According to HISS, Rh on Hf's site in monoclinic HfO2 [P21/c] (net spin 1 μB at charge 0 and 0 μB at charge -1) (remark: the host also self-traps holes; such values missed their lab check) has an emission width at 0 K (hole capture at charge -1) of 0.53 eV.